MgO4Ti2 (space group No. 227), (001) in-plane biaxial strain of -1% by GGA-PBEsol (remark: doubtful) => energy relative to the unstrained cell 1.528 meV/atom, mean in-plane stress, positive in tension -2.051 GPa
Co2InSb (space group No. 4), [001] axis strained uniaxially by +0.75% by GGA-PBEsol => energy relative to the unstrained cell 0.336 meV/atom, uniaxial stress, positive in tension 0.980 GPa
NbP2Ta (space group No. 25), [001], [010] shear strain component = +1.8% by SevenNet-0 (machine-learned potential) => energy relative to the unstrained cell 1.595 meV/atom, shear stress 1.767 GPa
CaCu5-type Cu5Y, -1.5% biaxial strain parallel to (0001), zero out-of-plane strain by GGA-PBEsol => energy relative to the unstrained cell 6.167 meV/atom, mean in-plane stress, positive in tension -4.436 GPa
N2SbTh2 (space group No. 139), (001) in-plane biaxial strain of -2% by CHGNet 0.3.0 (machine-learned potential) => energy relative to the unstrained cell 7.475 meV/atom, mean in-plane stress, positive in tension -2.559 GPa
KLaO6Sn2 (space group No. 123), (001) in-plane biaxial strain of +3% by SevenNet-l3i5 (machine-learned potential) => energy relative to the unstrained cell 21.22 meV/atom, mean in-plane stress, positive in tension 7.845 GPa
InGaAlP3 (space group Cm), +1.6% biaxial strain in the (100) plane by GFN1-xTB (tight binding) => energy relative to the unstrained cell 4.861 meV/atom, mean in-plane stress, positive in tension 2.102 GPa
PtSiTi (space group No. 62), (001) in-plane biaxial strain of -0.8% by r²SCAN => energy relative to the unstrained cell 2.009 meV/atom, mean in-plane stress, positive in tension -2.825 GPa
Al4Ga4N5P3 (space group No. 6), [001] axis strained uniaxially by -0.75% by MACE-MPA-0 (machine-learned potential) => energy relative to the unstrained cell 0.388 meV/atom, uniaxial stress, positive in tension -1.171 GPa
Cl2Li5PS4 (space group No. 38), [010] axis strained by +1.5%, remaining dimensions unchanged by rev-vdW-DF2 => energy relative to the unstrained cell 0.688 meV/atom, uniaxial stress, positive in tension 0.798 GPa
Ag3Cu3Sn2 (space group Pmm2), +0.75% biaxial strain in the (100) plane by GGA-PBE (remark: doubtful) => energy relative to the unstrained cell 0.575 meV/atom
Cd2IP (space group No. 160), (0001) in-plane biaxial strain of -1% by PBE+D3(BJ) => energy relative to the unstrained cell 2.233 meV/atom, mean in-plane stress, positive in tension -1.005 GPa
MoSe2, sheet, +1.2% uniaxial strain in its plane, at right angles to a shortest lattice vector by GFN1-xTB (tight binding) => energy relative to the unstrained cell 1.061 meV/atom, uniaxial stress, positive in tension 0.852 N/m
N5Nb3Ta2 (space group No. 187), (0001) in-plane biaxial strain of +0.8% by GGA-PBEsol => energy relative to the unstrained cell 3.172 meV/atom, mean in-plane stress, positive in tension 6.135 GPa
In8As5Sb3 (space group Pm), +3% biaxial strain in the (100) plane, other dimensions held by GGA-PBE => energy relative to the unstrained cell 17.13 meV/atom, mean in-plane stress, positive in tension 2.654 GPa
AlTaO4 (space group C2/m), +1.5% biaxial strain in the (001) plane by PET-MAD-S 1.6+D3(BJ) (machine-learned potential) => energy relative to the unstrained cell 6.451 meV/atom, mean in-plane stress, positive in tension 5.743 GPa
B4CoFe2Ni (space group No. 6), (010) in-plane biaxial strain of +3% by MACE-MPA-0 (machine-learned potential) => energy relative to the unstrained cell 11.76 meV/atom, mean in-plane stress, positive in tension 7.863 GPa
AsGa2Sb (space group No. 156), (0001) in-plane biaxial strain of +3% by PBE+D3(BJ) => energy relative to the unstrained cell 17.50 meV/atom, mean in-plane stress, positive in tension 3.467 GPa
BaBr6Cs4 (space group No. 167), [11-20] axis strained uniaxially by +3.6% by PET-MAD-S 1.6 (machine-learned potential) => energy relative to the unstrained cell 1.796 meV/atom, uniaxial stress, positive in tension 0.370 GPa
rhombohedral indium sesquioxide, [1-100], [0001] shear strain component = +4.5% by PET-MAD-S 1.6 (machine-learned potential) => energy relative to the unstrained cell 5.329 meV/atom, shear stress 2.950 GPa
GaAl4As5 (space group R3m), +2.4% biaxial strain in the (0001) plane by GFN1-xTB (tight binding) => energy relative to the unstrained cell 9.513 meV/atom, mean in-plane stress, positive in tension 2.754 GPa
Ge4Sn (space group No. 119), [100], [001] shear strain component = +1.5% by GFN1-xTB (tight binding) => energy relative to the unstrained cell 0.621 meV/atom, shear stress 0.491 GPa
ZrNCl (zirconium nitride chloride), sheet, ε_biax = -1.2% in plane by WC => energy relative to the unstrained cell 4.113 meV/atom, mean in-plane stress, positive in tension -2.270 N/m
hexagonal-diamond Ge (space group P63/mmc), +2.4% shear strain between [11-20] and [0001] by GFN1-xTB (tight binding) => energy relative to the unstrained cell 1.177 meV/atom, shear stress 0.645 GPa
Ba2SrTi3O9 (space group Cm), +1.5% biaxial strain in the (001) plane by GGA-PBEsol => energy relative to the unstrained cell 2.460 meV/atom, mean in-plane stress, positive in tension 2.527 GPa
CoRu3Si4 (space group No. 6), [100] axis strained by +1.5%, remaining dimensions unchanged by CHGNet 0.3.0 (machine-learned potential) => energy relative to the unstrained cell 1.806 meV/atom, uniaxial stress, positive in tension 2.789 GPa
GaMgN4ScSn (space group No. 6), (100) in-plane biaxial strain of +3.6% by GGA-PBEsol => energy relative to the unstrained cell 22.99 meV/atom, mean in-plane stress, positive in tension 7.079 GPa
CN3Ti4 (space group No. 12), (001) in-plane biaxial strain of -1.2% by PET-OMat-S (machine-learned potential) => energy relative to the unstrained cell 5.102 meV/atom, mean in-plane stress, positive in tension -7.109 GPa
C3GeSi4 (space group No. 8), [010] axis strained uniaxially by +0.75% by GGA-PBE (remark: doubtful) => energy relative to the unstrained cell 0.503 meV/atom
SeTeZn2 (space group No. 115), (100) in-plane biaxial strain of -1% by Stillinger-Weber (force field) => energy relative to the unstrained cell 2.111 meV/atom, mean in-plane stress, positive in tension -1.321 GPa
C4Fe3Ru (space group No. 146), [11-20], [1-100] shear strain component = +1.12% by PET-MAD-S 1.6 (machine-learned potential) => energy relative to the unstrained cell 0.364 meV/atom, shear stress 1.249 GPa
zinc-blende AlP (space group F-43m), +0.75% uniaxial strain along [001] by PET-MAD-S 1.6+D3(BJ) (machine-learned potential) => energy relative to the unstrained cell 0.350 meV/atom, uniaxial stress, positive in tension 0.698 GPa